DFT results

formula & symmetry & system & functional & remark & E_form [eV atom⁻¹] \\
\hline
Y2Fe2CGe2 & C2/m & - & MACE-MPA-0 (machine-learned potential) & - & -0.63 \\
InGaPAs & Pm & - & GGA-PBEsol & - & -0.25 \\
TiFePd2 & I4/mmm & - & r²SCAN & doubtful & -0.43 \\
TiPtO4 & C2/m & - & DFT-LDA & doubtful: it includes the strain energy of another functional's geometry & -1.92 \\
Hf2ZrSnS8 & P1 & ordered, space group P1 & SevenNet-l3i5+D3(BJ) (machine-learned potential) & - & -1.38 \\
ScCa2TaO6 & Fm-3m & - & TPSS & - & -3.13 \\
HBr3 & P21/m & - & PET-MAD-S 1.6+D3(BJ) (machine-learned potential) & - & -0.30 \\
BaZn2Bi2 & I4/mmm & - & revTPSS & doubtful: it includes the strain energy of another functional's geometry & -0.40 \\
CSi5 & R32 & - & MS2 & doubtful: it includes the strain energy of another functional's geometry & 0.26 \\
Ag2HgSiSe3Te & Cm & - & r²SCAN & doubtful: it includes the strain energy of another functional's geometry & -0.26 \\
W3Mo2Ru5 & P4/mmm & - & MACE-MPA-0 (machine-learned potential) & - & 0.05 \\
HgZn4Se4Te & R3m & - & MACE-MPA-0+D3(BJ) (machine-learned potential) & - & -0.51 \\
C6H6Br2As2O & P-1 & - & SOGGA11 & doubtful: it includes the strain energy of another functional's geometry & 0.17 \\
ZrTiV3Pt & R3m & - & r²SCAN & - & -0.42 \\
TaRh & P4/mmm & - & TM & - & -0.46 \\
Ag7Pb & Fm-3m & - & HSE & - & 0.04 \\